Simulation summary

Task: estimate the WC result for TiAl in P-3m1.
Answer: computed band gap 0.00 eV
In experiments on TiAl (phase not stated), the band gap is 0 eV (metallic, no gap).